crystal  symmetry  case  method  remark  formation energy per atom [eV per atom]  observed
monoclinic InYSe₂  C2/c  -  HSE06  doubtful: it includes the strain energy of another functional's geometry  -1.2  -
TiSe5  Cmcm  -  SCAN+rVV10  -  -0.6  -
trigonal Ga₇AlN₄P₄  P3m1  -  r2SCAN  -  -0.4  -
rhombohedral VSnO₂  R3̄m  -  PBEsol  -  -1.7  -
orthorhombic NbV₂Si  Ama2  -  r2SCAN  -  -0.4  -
monoclinic Ti₂IrAl₅  C2/m  -  r2SCAN  -  -0.5  -
tetragonal TaIr₃Al₂  P4/mmm  -  LDA  -  -0.9  -
monoclinic CoTi₂Te₄  C2/m  -  PBEsol  -  -0.6  -
ZnIn3AsSe4  P1  P1 order with 44% unlike pairs  PET-OMAD-S (machine-learned potential)  -  -0.5  -
monoclinic Zr₂WTe₆  C2/m  -  r2SCAN+rVV10  doubtful: it includes the strain energy of another functional's geometry  -0.6  -
TiNi3  P21/m  -  PET-OMat-S (machine-learned potential)  -  -0.4  TiNi3 (P63/mmc): formation enthalpy = -140.3 kJ/mol
Cd3SnSeTe3  R3m  -  PBEsol  -  -0.3  -
monoclinic Ni₂CuAl₄  C2/m  -  PET-OMat-S (machine-learned potential)  -  -0.3  -
trigonal Co₂Cu₇  P3̄1m  -  BLYP  doubtful: it includes the strain energy of another functional's geometry  0.1  -
monoclinic ordered Ba₀.₅Sr₀.₅Si₂  P2/m  -  OFR2  doubtful: it includes the strain energy of another functional's geometry  -0.4  -
IrAlO4  Pmmn  -  TM  doubtful: it includes the strain energy of another functional's geometry  -1.8  -
hexagonal Cr₃AlN₂  P6₃/mmc  -  r2SCAN  -  -0.5  -
orthorhombic In₃GaAl₂P₆  C222  -  MS0  doubtful: it includes the strain energy of another functional's geometry  -0.4  -
monoclinic ZnVPO₆  Cm  -  PBEsol  -  -2.1  -
rhombohedral Nb₃MoC₄  R3̄m  -  PBEsol  -  -0.5  -
monoclinic C₈H₁₉AlCl₂N₂  P2₁  -  SevenNet-l3i5+D3(BJ) (machine-learned potential)  -  -0.3  -
monoclinic Ba₃HfZr₂P₆  C2/m  -  r2SCAN+SOC  -  -1.3  -
Hf2Mn  I4/mmm  -  LAK  -  0.2  -
tetragonal Ta₂Au₃  I4/mmm  -  r2SCAN  -  -0.1  -
Fe5Zn4Si  P4/mmm  -  BEEF-vdW  doubtful: it includes the strain energy of another functional's geometry  0.0  -
tetragonal PdIn₃Bi₃  I4mm  -  r2SCAN  -  0.0  -
tetragonal Hf₂MnIn  P4/mmm  -  r2SCAN  -  -0.2  -
tetragonal magnesium indium selenide (MgIn₂Se₄)  P4̄2m  -  LDA  -  -0.7  -
hexagonal Sc₃RuIr₂Ga₃  P6̄2m  -  PBEsol  -  -0.8  -
Zr2MnIr2ZnAl2  Fmm2  -  PBEsol  -  -0.6  -
tetragonal PbCuAsS₄  I4̄  I4̄ site ordering, fraction of unlike pairs = 33%  SevenNet-0 (machine-learned potential)  -  -0.2  -
tetragonal Nb₄Cr₂IrRh  P4/mmm  -  OFR2  doubtful: it includes the strain energy of another functional's geometry  -0.2  -